Crystal & Space group & Method & Remark & Energy of mixing ΔE_mix (reference states: Mg₃ZnS₄ and Mg₃ZnSe₄, both in space group Cmmm) [meV per atom] \\
\hline
orthorhombic Mg₃ZnSe₃S & Amm2 & WC & doubtful: it includes the strain energy of another functional's geometry & 10.25 \\